Calculated properties

HSE06-D3(BJ)//r2SCAN+rVV10 with a CCSD(T) cluster correction gives the reaction OH* + AcOH → OAc* + H2O (surface group's replacement) on α-cristobalite SiO2(101) surface with 4.9 single silanol groups/nm² (periodic cell with a 1.63 nm² cross section) (remark: not checked against measurements) an activation energy Ea measured from the adsorbed state of 1.25 eV, an ETS relative to the separated reactants of 0.31 eV and an E(TS) − E(adsorbed products) of 0.84 eV.